{"compound": "(111) face of TiN with a full O adlayer, one-third H-capped, occupying the positions of the missing next N layer", "system": "F atom (in F2N; bonded to N, and to Ti of the surface) of reacted NF3 (split into F2N (on Ti) and F (on Ti)), areal coverage of 1.08 per square nanometer", "method": "r²SCAN ΔSCF on r²SCAN+rVV10 geometries", "remark": "not checked against measurements; an idealized termination; other products may be lower", "F 1s core-level shift (CLS) from F bound to N in gas-phase NF3 after conversion to the vacuum scale by adding the adsorbate-free surface's work function [eV]": -5.62, "initial-state contribution to the fluorine 1s chemical shift from fluorine bonded to nitrogen in NF3 vapour, corrected by adding the adsorbate-free substrate's work function [eV]": -1.68, "electronic relaxation part of the work-function-corrected fluorine 1s XPS shift vs. F attached to N in NF3 vapour (Φ of the adsorbate-free surface added) [eV]": -3.94}
{"compound": "a-InGaZnO (In:Ga:Zn = 1:1:2)", "system": "O vacancy holding one H (charge 0; as H on metal; the missing O was bonded to 1 In, 1 Ga and 2 Zn; nearest metals Ga at 1.8 Å, Zn at 2.3 Å, In at 2.5 Å, Zn at 2.5 Å and Ga at 3.4 Å)", "method": "LAK on r²SCAN geometries", "remark": "not checked against measurements; a learned potential made the glass; this form is never the stable one in HSE06", "standard deviation of the complete electron paramagnetic resonance line shape from hyperfine coupling to indium, gallium and hydrogen nuclei [mT]": 578.8, "standard deviation of the full EPR spectrum due to In, Ga and H hyperfine splittings excluding the largest-contributing nucleus [mT]": 14.8, "spin participation ratio (as a fraction of a cell of about 160 atoms)": 0.038}
{"compound": "butanal adsorbed on dried amorphous SiO2, with strained, exposed Si and 1.4 free OH per nm²", "system": "coverage 0.69 per nm², reacted: its O on 1 Si, 1 of its C on 1 O, inserted into a surface bond, and in the surface 1 Si-O bond opened", "method": "rev-vdW-DF2//r²SCAN+rVV10", "remark": "the same calculation in r2SCAN+rVV10 missed its lab check; one small patch, and a learned potential made the glass; the surface is metastable, as it has a lower form; other products may be lower", "reactive adsorption energy relative to the gas-phase molecule (negative = exothermic) [eV]": -2.20}
{"compound": "polar orthorhombic (Pca21) ZrO2 with Sc on 12.5% of the cation sites and Ta on 12.5% of the cation sites", "system": "stress-free, one quasi-random Zr24Sc4Ta4O64 cell, uniform polarization reversal with oxygen crossing the cation planes, through Pbcm", "method": "r2SCAN", "remark": "not checked against measurements", "energy barrier for polarization reversal [meV per formula unit]": 138.5, "end-point energy difference of the switching path (final minus initial) at fixed dopant arrangement [meV per formula unit]": 0.8, "half of the polarisation reversal 2P_s along the c-axis [μC cm⁻²]": 68.9}
{"compound": "Al3Sc (scandium trialuminide)", "space_group": "Pm-3m", "system": "free-standing (111) nanofilm (thickness 0.71 nm), thickness: 3 atomic layers, adsorbate: H (ordered, top side only), coverage: 3.5 atoms/nm²", "method": "r2SCAN", "separation of atomic planes 1 and 2 from the top after relaxation [angstrom]": 2.414, "separation of atomic planes 2 and 3 from the top after relaxation [angstrom]": 2.432}
{"compound": "Si-alloyed polar Pca2₁ HfO2 with Si on 6.25% of cation sites", "system": "(111) film, in-plane biaxial strain -1%, a single quasi-random Hf30Si2O64 configuration", "method": "r²SCAN+rVV10", "remark": "not checked against measurements", "calculated band gap Eg (counting any defect levels) [eV]": 4.83}
{"compound": "3C-SiC", "space_group": "F-43m", "system": "Li on Si's site, neutral, 3 unpaired electrons, 1e20 defects/cm³", "method": "r²SCAN + T-matrix and Boltzmann transport", "remark": "this method missed its lab check; leaves out scattering by the defect's spin or reorientation; the change in the bonds probably reaches beyond the atoms calculated", "mean phonon-defect scattering rate τ⁻¹ at 2 THz from the force-constant perturbation VK alone [ns⁻¹]": 0.43, "mean phonon-defect scattering rate τ⁻¹ at 3 THz from the force-constant perturbation VK alone [ns⁻¹]": 2.7, "mean phonon-defect scattering rate τ⁻¹ at 4 THz from the force-constant perturbation VK alone [ns⁻¹]": 19, "mean phonon-defect scattering rate τ⁻¹ at 6 THz from the force-constant perturbation VK alone [ns⁻¹]": 81, "mean phonon-defect scattering rate τ⁻¹ at 8 THz from the force-constant perturbation VK alone [ns⁻¹]": 120, "mean phonon-defect scattering rate τ⁻¹ at 12 THz from the force-constant perturbation VK alone [ns⁻¹]": 130}
{"compound": "N on O's site in amorphous In-Ga oxide (In:Ga = 1:2)", "system": "at an O site originally bonded to Ga at 1.84 Å, In at 2.11 Å, In at 2.19 Å, Fermi level at the conduction band minimum, against ½N2 and ½O2", "method": "HSE06", "remark": "a learned potential made the glass; not checked against measurements, and a related check on crystals missed; a single hole may be bound too weakly; one site in one model", "defect formation energy E^f[X^q] for q = 0 [eV]": 4.57}
{"compound": "bare anatase TiO2(101) after chlorine-for-oxygen substitution (2.6 O nm⁻² replaced, Cl:O exchange ratio 2:1)", "system": "simulation cell with a 1.16 nm² cross-section parallel to the surface", "method": "r²SCAN+rVV10", "remark": "from a provisional projection", "initial-state average ICOHP of the back bonds to O left unbroken, for surface Ti that gains 1 added Cl neighbors [eV]": -4.33, "final-state average ICOHP of the unbroken back bonds to O of surface Ti atoms having 1 added Cl neighbours [eV]": -4.37}
{"compound": "gaseous PtO(OH)", "system": "name: hydroxooxoplatinum", "method": "ωB97M-V//ωB97X-D3(BJ)", "remark": "not checked against measurements", "EA_v [eV]": 2.40, "AEA [eV]": 2.88}
{"compound": "Al2O3 on GaN(0001)", "system": "N atom (bonded to 3 Ga at 1.93 to 1.97 Å and 1 Al at 1.98 Å; 3.5 Å from the defect's centre; 0.8 Å into the GaN from the interface at the N face (000-1) of GaN) at interstitial H (charge +1; 2.3 Å into the GaN from the interface at the N face (000-1) of GaN) in a stack", "method": "HSE06", "remark": "one small model of the interface; the glass has partly ordered", "net charge on N from ground-state IAO population analysis [e]": -0.88}
{"compound": "clean Mo(110) surface", "system": "reaction Ru(dmpd)2 → C14H21Ru* + H* (by C-H scission; Ru(dmpd)2 = bis(2,4-dimethylpentadienyl)ruthenium), at a gas pressure of 10 Pa, in a 1.12 nm² simulation cell", "method": "transition-state theory on optB88-vdW//r²SCAN+rVV10", "remark": "r2SCAN+rVV10 missed its lab check on sticking probabilities; the adsorbed molecule has a nearly broken bond", "activation energy of the reaction from the adsorbed state, from the local Arrhenius slope at 250 °C [eV]": 0.21, "log10 of the forward rate constant from the adsorbed state (s⁻¹) at 250 °C": 11.2}
{"compound": "low-density amorphous InGaZnO4 (5.53 g/cm³)", "system": "O atom (bonded to 1 In, 1 Ga and 1 Zn; 2.63 Å from the defect) at an O vacancy holding one H (charge +1; as H on metal; the missing O was bonded to 2 In, 1 Ga and 1 Zn; nearest metals Ga at 1.8 Å, In at 2.2 Å, In at 2.6 Å, Zn at 3.6 Å and Zn at 3.7 Å)", "method": "LAK on r²SCAN geometries", "remark": "such values missed their lab check; a learned potential made the glass; includes a lasting rearrangement of the glass", "oxygen-17 quadrupolar coupling C_Q [MHz]": 4.44}
{"compound": "wurtzite CoO(0001) with 5.7 bridging OH per nm² (a model of cobalt's native oxide)", "system": "tetrakis(dimethylamido)hafnium adsorbed on a full inhibitor layer of aniline (bound by aniline + OH* → C6H6N* + H2O; 3.6 per nm²), 1.40 nm² cell", "method": "rev-vdW-DF2//r²SCAN+rVV10", "remark": "not checked against measurements; this method nearly closes the oxide's gap", "energy of molecular adsorption, with negative values meaning bound [eV]": -0.65}
{"compound": "HfO2 (hafnium(IV) oxide)", "space_group": "P4_2/nmc", "system": "substitutional Cr impurity at the Hf site (CrHf)", "method": "r²SCAN with HSE06 band edges", "remark": "less sure for a partly filled d or f shell; a charge may not be stable; the host's gap may be too narrow; this method missed its lab check", "(2+/+) charge transition level above the VBM [eV]": 1.68, "(2+/+) charge transition level below the CBM [eV]": 4.69, "(+/0) charge transition level above the VBM [eV]": 1.79, "(+/0) charge transition level below the CBM [eV]": 4.57}
{"compound": "gas-phase formation of Zn(OOH)Cl and HCl from ZnCl2 and H2O2 by protonolysis", "method": "ωB97X-D3(BJ)", "entropy of reaction at 298 K and 1 bar [J/(mol K)]": 12.0, "ZPE contribution to the enthalpy of reaction [kJ mol⁻¹]": -11.8}
{"compound": "the aqueous cleavage of the Si-O bond of SiF3-OSO2OH (a cluster model of SiO2 in sulfuric acid) by acid hydrolysis with H3O⁺", "system": "3 further explicit waters, etchant at 1 mol/L, associative path", "method": "PBE0-D3(BJ)/SMD//B3LYP-D4", "remark": "this method missed its lab check; probably too high, as the hydronium must stay beside the bond", "free energy of the pre-reaction complex with respect to the isolated reactants at 25 °C [kJ mol⁻¹]": -11.4, "G(TS1) − G(separated reactants) for Si–O formation at 25 °C [kJ mol⁻¹]": 13.2, "ΔG of the first intermediate (adduct) vs. separated reactants at 25 °C [kJ mol⁻¹]": 10.3, "ΔG of the second intermediate vs. separated reactants (adduct, 25 °C) [kJ mol⁻¹]": 0.1, "Gibbs free energy of the third transition state (Si–O cleavage with 2 H transfers) relative to the separated reactants at 25 °C [kJ mol⁻¹]": 18.7, "free energy of adduct intermediate IM3 with respect to the isolated reactants at 25 °C [kJ mol⁻¹]": 6.1}
{"compound": "an adlayer of atomic O on W(110)", "system": "1.14 nm² cell", "method": "rev-vdW-DF2", "remark": "the surface itself rearranges; at best metastable in rev-vdW-DF2", "surface work function at 19.3 adsorbates/nm² [eV]": 6.69, "average Bader charge per adsorbate at a coverage of 19.3 nm⁻² [e]": -1.02}
{"compound": "1H-WSe2 monolayer, free-standing, with one top-side Se point vacancy and one Sb atom", "method": "rev-vdW-DF2 on r²SCAN+rVV10 geometries", "remark": "the same calculation in r2SCAN+rVV10 missed its lab check", "adsorption energy at the most stable site, relative to the isolated atom (positive = bound) [eV]": 3.36, "saddle-point energy for permeation relative to the free atom [eV]": 2.91, "relative energy of the deepest site (zero: adatom on pristine sheet) [eV]": -3.07, "energy difference between the penetration transition state and an adatom on the pristine sheet, positive if the transition state is higher [eV]": 3.21}
{"compound": "product complex of the gas-phase reaction Si(CH3)3(OCH3) + Si(OH)2(OSiH3)2 → Si(CH3)3(OSi(OH)(OSiH3)2) + CH3OH", "system": "singlet; second reactant: a molecular model of a geminal silanol; surface modeled: silica", "method": "PW6B95-D3(BJ)//ωB97X-D3(BJ)", "remark": "not checked against measurements", "enthalpy minus the summed enthalpies of the isolated reactants, all at 298 K [kJ mol⁻¹]": -58.1}
{"compound": "amorphous hydrogenated silicon-rich nitride (SiN:H) with 13 atomic percent hydrogen (simulation cell Si52N56H16)", "system": "reaction Si-Si + H2O → Si-OH + H-Si of one molecule with one Si-Si bond, at one 2.26 Å bond selected for low transition-state energy, attacked Si coordinated by 3 N and 1 Si, leaving Si by 3 N and 1 Si, its other bonds at 96°, 109° and 122° to the breaking bond", "method": "r²SCAN on r²SCAN+rVV10 geometries", "remark": "barely checked against measurements; the glass is a bond-switching model; probably about 0.2 eV too low, to judge by coupled cluster on molecules; the highest of 2 saddles", "TS energy (relative to the isolated molecule and bare glass) [eV]": 1.04, "barrier height from the molecule's lowest-energy configuration adjacent to the bond [eV]": 1.42}
{"compound": "bare Co(0001)", "system": "ordered monolayer of the sulfonic acid C12H26O3S (R-SO3H → RSO3* + ½ H2, R = dodecyl), 4.76 molecules per nm², 1 per cell", "method": "optB88-vdW on rev-vdW-DF2 geometries", "remark": "not checked against measurements", "grafting energy per molecule from the vapour onto the ungrafted surface (favourable when negative) [eV]": -2.75}
{"compound": "Ru (elemental ruthenium)", "space_group": "P6_3/mmc", "system": "pure shear stress on the (10-10) plane in the [0001] direction", "method": "r2SCAN", "length of the most stretched Ru–Ru bond at 0% shear strain [angstrom]": 2.641, "length of the most stretched Ru–Ru bond at 1.4% shear strain [angstrom]": 2.659, "length of the most stretched Ru–Ru bond at 3.5% shear strain [angstrom]": 2.689, "length of the most stretched Ru–Ru bond at 7% shear strain [angstrom]": 2.746, "length of the most stretched Ru–Ru bond at 10.5% shear strain [angstrom]": 2.823, "length of the most stretched Ru–Ru bond at 12.2% shear strain [angstrom]": 2.872}
{"compound": "ferroelectric orthorhombic phase of HfO2 with 50% Zr on cation sites, the dopants filling neighbouring cation layers perpendicular to [010] one after another", "system": "stress-free Hf16Zr16O64 supercell, uniform polarization switching with interchange of the polar and nonpolar layers", "method": "LDA", "remark": "not checked against measurements", "end-point energy difference of the switching path (final minus initial) at fixed dopant arrangement [meV per formula unit]": 0.8, "half of the polarisation reversal 2P_s along the c-axis [μC cm⁻²]": 56.6}